Computed values

SevenNet-l3i5 (machine-learned potential) gives Ir2Ni6GeSi7 (Pm) (biaxially strained by -0.5% in the (001) plane) a V/N of 13.0 Å³ per atom.
r²SCAN predicts that NiAgSn8 (C222) has a V/N of 24.2 Å³ per atom.
PET-OMAD-S (machine-learned potential) gives CoNi3Si8 (P4/mmm) (biaxially strained by +2% in the (001) plane) a V/N of 13.1 Å³ per atom.
GGA-PBE predicts that InAl3P2As2 (Pm) (+2.4% biaxial strain in the (001) plane) has a V/N of 24.3 Å³ per atom.
PET-OMAD-S (machine-learned potential) gives RuCo2Ni2Si10 (R3m) (P = 3 GPa) a V/N of 12.9 Å³ per atom.
GGA-PBE predicts that GaSc2N3 (P3m1) has a V/N of 13.6 Å³ per atom.
PET-OMAD-S (machine-learned potential) gives HfTi3O8 (Cm) (biaxially strained by +2% in the (100) plane) a V/N of 12.6 Å³ per atom.
GGA-PBE predicts that CsCl-type CoAl has a V/N of 11.6 Å³ per atom.